Computed values

## am-InGaZnO4, Ga atom (neighbours O at 1.86, 1.88, 1.89, 2.09 and 2.11 Å; nearest metal Zn at 2.96 Å), defect-free, melt-quenched sample 1
r2SCAN meta-GGA results
remark: not checked against measurements; a learned potential made the glass
Ga 1s binding energy shift in the initial-state approximation, relative to the Ga mean in the pristine film: 0.00 eV